PBEsol gives InGaBiAs (P-4m2) (2 + 2 superlattice) a volume per atom of 29.8 Å3/atom.

MACE-MPA-0 (machine-learned potential) gives Ge<sub>2</sub>SnPbC<sub>2</sub> (Pmm2, No. 25) (2/2 SL) (remark: doubtful: the cells may differ in a second way, such as a distortion that only some of them made, so their differences needn't come from the stated change) a ΔE<sub>f</sub> of 0.71 eV atom⁻¹.

r2SCAN gives ZrVPt<sub>4</sub>Ga<sub>2</sub> (P-3m1, No. 164) (2/2 SL) a volume per atom of 16.3 Å3/atom.

PET-OMat-S (machine-learned potential) gives TaVMo<sub>2</sub>Mn<sub>2</sub>Ge<sub>2</sub> (P-4m2, No. 115) (1/1 SL) a compression modulus of 179 GPa.

PET-OMat-S (machine-learned potential) gives Ni<sub>2</sub>ZrTi (P-1, No. 2) (4/4 SL) a volume per atom of 15.3 Å3/atom.

PBEsol gives Sc<sub>4</sub>Ru<sub>2</sub>LiCu (P4/nmm, No. 129) (2/2 SL) a volume per atom of 16.4 Å3/atom.

r2SCAN predicts that LaNi<sub>2</sub>In (Pmma, No. 51) has a volume per atom of 19.3 Å3/atom.

BLYP predicts that LaCuAuGa<sub>2</sub> (I-4m2, No. 119) (remark: doubtful: it includes the strain energy of another functional's geometry) has a ΔE<sub>f</sub> of -0.46 eV atom⁻¹.

mBEEF predicts that M'-gadolinium tantalate has a highest spin magnetic moment among all atomic sites of 6.823 μB.

PBEsol predicts that Mg<sub>4</sub>ZnSiAl<sub>4</sub> (Pmma, No. 51) (2/2 SL) (remark: doubtful: the k-mesh, or the interpolation on it, may be too coarse) has an a of 4.380 Å, a b of 2.948 Å and a unit-cell parameter c of 27.84 Å.

r2SCAN predicts that Cs<sub>3</sub>RbSn<sub>4</sub>Bi<sub>4</sub> (Cm, No. 8) has a ΔE<sub>f</sub> of -0.36 eV atom⁻¹.

SCAN predicts that post-perovskite MgGeO3 (Cmcm) (remark: doubtful: it includes the strain energy of another functional's geometry) has a ΔE<sub>f</sub> of -2.28 eV atom⁻¹. In experiments on MgGeO3 (phase not stated), the formation enthalpy is -1208.3 kJ/mol (298 K).